Calculated properties

## zinc-blende-type AlN alloyed with In at a cation fraction of 16.7%, 0 GPa, Al40In8N48 quasirandom supercell, single configuration
r2SCAN results
remark: not checked against measurements
unit-cell parameter a: 4.470 Å

## rutile-phase TiO2 containing 2 Al in place of Ti and 1 vacant O site per 8 formula units, most stable structure found, monoclinic Cm, (110) film epitaxially constrained to RuO2, axes referred to ideal rutile with a ≤ b
PBEsol results
remark: not checked against measurements
cell parameter a: 4.471 Å
cell parameter along the b axis: 4.471 Å
cell length c: 3.094 Å
V/f.u.: 30.90 Å³
largest absolute difference between a cell angle and 90°: 2.0 deg

## polar orthorhombic (Pca21) HfO2 with La on 3.12% of the cation sites, Gd on 3.12% of the cation sites and compensating vacancies on 1.56% of the O sites, stress-free, one quasi-random Hf30LaGdO63 cell
LDA results
remark: not checked against measurements
unit-cell parameter a: 5.203 Å
unit-cell edge b: 4.995 Å
c-axis length: 5.033 Å

## B3-type AlN with cation-site occupancies of 8.33% Ca and 8.33% Hf, 0 GPa, Al40Ca4Hf4N48 quasirandom supercell, single configuration
PBEsol results
remark: not checked against measurements
unit-cell parameter a: 4.487 Å